Computed values

Formula & System & Functional & Remark & Quadrupole coupling C_Q of ¹⁷O [MHz] & Field-gradient asymmetry η \\
\hline
amorphous InGaZnO$_{4}$ (a-InGaZnO$_{4}$) & O atom (bonded to 1 In, 1 Ga and 1 Zn; to 1 In, 2 Ga and 1 Zn without the defect; 2.74 Å from the defect) at an O vacancy (charge +2; the missing O was bonded to 2 Ga and 1 Zn; nearest metals Zn at 1.9 Å, Ga at 2.1 Å, Ga at 2.7 Å, In at 3.6 Å and Ga at 3.8 Å) & r²SCAN & such values missed their lab check; a learned potential made the glass; includes a lasting rearrangement of the glass & -3.32 & 0.50 \\